Computed values

KNa$_2$CuC$_4$ (R$\bar{3}$m, #166) / r²SCAN / magnetization M: 0.0 Bohr magnetons per atom
SrLa$_2$Se$_4$ (I$\bar{4}$2d, #122) / r²SCAN / magnetization M: 0.0 Bohr magnetons per atom
Al(HF$_2$)F$_2$ (C2/m, #12) / r²SCAN / magnetization M: 0.0 Bohr magnetons per atom
Rb$_2$C$_6$I (P$\bar{3}$m1, #164) / rev-vdW-DF2 / magnetization M: 0.0 Bohr magnetons per atom
Ac4NiMn3O12 (R-3) / r²SCAN+U / magnetization M: 0.7 Bohr magnetons per atom
ZnCN2 (P3121) / r²SCAN+rVV10 / magnetization M: 0.0 Bohr magnetons per atom
CuZn$_2$GaTe$_4$ (I$\bar{4}$2m, #121) / r²SCANh / magnetization M: 0.0 Bohr magnetons per atom
CsLuI$_2$Cl$_2$ (C2/c, #15) / r²SCAN+rVV10 / magnetization M: 0.0 Bohr magnetons per atom